| Compound | Symmetry | Case | Functional | Remark | Result | experiment |
|---|---|---|---|---|---|---|
| LiFePb₂O₆ | R3, rhombohedral | neutral vacancy on the lithium sublattice, 40-atom cell, from the pure elements | BEEF-vdW | doubtful: it includes the strain energy of another functional's geometry | defect formation energy 3.8 eV | - |
| Fe2PtPdNi2 | P4/mmm | (101) surface, 10.2 Å film | r2SCAN+rVV10 | - | work function 4.6 eV | - |
| VMo4Ge3 | I4/mcm | (101) surface, 10.9 Å film | DFT-r2SCAN | - | mean distance to the nearest neighbour 2.559 Å; distance between the film's outermost nuclei 9.525 Å; shortest distance between two atoms 2.450 Å | - |
| Ge₃Te₄ | R-3m, rhombohedral | freestanding sheet, 2 layers | DFT-HSE06 | - | work function 4.9 eV | - |
| AgCu2GaS4 | Pmn21 | Cd substituting for Ga, 1 in 4 | HSEsol | - | density of states within about 0.4 eV of the Fermi level 0.520 states/eV per atom | - |
| Pd₁₃Ag₃ | Amm2, orthorhombic | gold dopant on a palladium site (site 5 of 7), 1 in 26 | SOGGA11 | doubtful: it includes the strain energy of another functional's geometry | substitution energy -0.2 eV | - |
| ordered Mg₀.₇₅Hg₀.₂₅Se | Cm, monoclinic | - | DFT-PBEsol | - | hole mass (harmonic mean over directions) 0.246 m_e | - |
| (11-20) Ir₃RhCo₄ surface | R3m, rhombohedral | 5.3 Å film | DFT-PBEsol | - | work function 4.9 eV | - |
| (001) Zr₂ZnN surface | Cmcm, orthorhombic | 8.8 Å film | HISS | - | work function 3.5 eV | - |
| Ga₄B₂As₅Sb | P3m1, trigonal | neutral vacancy on the boron sublattice (site 1 of 2), 36-atom cell, from the pure elements | DFT (LDA) | doubtful: it includes the strain energy of another functional's geometry | defect formation energy 0.5 eV | - |
| Sr₂Au₃CuGa₄ | C222, orthorhombic | neutral vacancy on the gold sublattice (4-fold site), 30-atom cell, from the pure elements | DFT-PBEsol | - | defect formation energy 1.1 eV | - |
| zinc oxide | - | - | TASK | - | theoretical widest gap near the Fermi level 2.120 eV; theoretical gap between filled and empty levels 2.120 eV | band gap 3.2 eV (wurtzite) |